Mg7CdZn16S24 in #6 | r²SCANh | E_form -1.2 eV per atom
CuGaSeS in #24 | r2SCAN | E_form -0.6 eV per atom
Sn15ReTe16 in #160 | r²SCAN+rVV10 | E_form -0.2 eV per atom
YScSe2 in #160 | r²SCAN+rVV10 | E_form -1.9 eV per atom